First-principles data

transition-state theory on HSE06-D3(BJ)//r2SCAN+rVV10 gives the reaction [C4H10O2Si]H* + MoO2Cl2 → [C4H10O2Si]MoO2Cl* + HCl at a full inhibitor layer of butyltrihydroxysilane (bound by Si(nBu)(OH)3 + H* → SiC4H11O2* + H2O; 2.8 per nm²), less one molecule per cell, on a-SiO$_{2}$ slab with 4.1 surface OH per nm² (1.45 nm² cell, gas at 10 Pa) (remark: not checked against measurements; an unconfirmed saddle; one patch of a glass that a learned potential made; the slab has a lower form; with estimated vibrations) a lg(k/s⁻¹) for the reaction starting from the adsorbed state, 400 °C of 7.8.